Computed values

Formula & Symmetry & Case & Method & Remark & Result & lab value \\
\hline
LaCoSi$_{3}$(100) surface & I4mm & slab thickness = 6.2 Å & r2SCAN & - & surface energy 1.27 J/m² & - \\
Ti$_{5}$InGa$_{2}$ & I4/mcm & neutral V$_\text{Ga}$ center, pure-element reservoirs, 32-atom supercell & HSE06 & doubtful: it includes the strain energy of another functional's geometry & formation energy 2.15 eV & - \\
ZrAu$_{3}$(100) surface & Pmmn & slab thickness = 9.6 Å & r2SCAN+SOC & doubtful: it includes the strain energy of another functional's geometry & surface energy 1.41 J/m² & - \\
Mg2Cd4SSe5 & P1 & - & r2SCAN & - & volume 27.3 Å³ per atom & - \\
InAlSe$_{2}$ & P$\bar{1}$ & - & PBEsol & - & bulk modulus 22 GPa & - \\
zinc telluride (ZnTe) & R$\bar{3}$m & sheet, 3-layer slab & PBEsol+D3(BJ) & - & electron affinity 4.31 eV & ZnTe (F-43m): electron affinity 3.5 eV (300 K) \\
Be$_{2}$H$_{3}$BO$_{5}$ & P1 & sheet, layer number N = 1 & HSE12s & - & calculated band gap 4.93 eV & - \\
yttrium triiodide (YI$_{3}$) & - & Hf$_\text{Y}$ center in a sheet, 1 of 8 replaced & vdW-DF-cx & doubtful: it includes the strain energy of another functional's geometry & substitution energy 3.10 eV & - \\
CaNi$_{2}$In$_{2}$ & P$\bar{1}$ & - & r2SCAN & - & lattice constant a 4.013 Å; lattice constant b 4.993 Å; lattice constant c 5.522 Å; density 6.413 g/cm³; mean distance to the nearest neighbour 2.587 Å; mean distance from Ca to its 14 nearest neighbours 3.324 Å & - \\
TaAu$_{5}$(10$\bar{1}$0) surface & P$\bar{6}$2m & slab thickness = 4.3 Å & HSE06 & - & work function 5.09 eV & - \\
HfTiAuN & Cmcm & (001) surface, 8.6 Å film & PET-MAD-S 1.6 (machine-learned potential) & - & surface energy 1.87 J/m² & - \\
RaBe2P2 & I4/mmm & - & r2SCAN & - & calculated band gap 0.70 eV & - \\
SnGe$_{2}$(001) surface & I4$_{1}$/amd & slab thickness 13.5 Å, H-passivated & PET-MAD-S 1.6 (machine-learned potential) & - & surface energy relative to the bulk and H2 molecules 0.601 J/m² & - \\
FrKCl$_{2}$(11$\bar{2}$0) surface & R$\bar{3}$m & slab thickness = 9.3 Å & HSE06 & - & electron affinity 1.26 eV & - \\
ZrTi$_{2}$GeO$_{8}$ & Cmm2 & - & HSE06 & - & calculated band gap 3.32 eV & - \\
Zn$_{2}$CdO$_{3}$(100) surface & Cmc2$_{1}$ & slab thickness = 10.1 Å & PBEsol & - & ionization energy 6.38 eV & - \\